Computed values

Co5Si in P4/mmm / HSE06 hybrid DFT / computed band gap 0.00 eV